Simulation summary

rigid-ion Morse (force field) predicts that Sr<sub>2</sub>TiSnO<sub>6</sub> [Fm-3m, cubic] ((001)-plane biaxial strain: -2%) has an elastic strain energy of 9.664 meV per atom and a mean biaxial stress (tension positive) of -6.319 GPa.
GFN1-xTB (tight binding) gives In<sub>2</sub>Al<sub>2</sub>P<sub>3</sub>As [R3m, rhombohedral] ((0001)-plane biaxial strain: -2.4%) an elastic strain energy of 11.27 meV per atom and a mean biaxial stress (tension positive) of -3.259 GPa.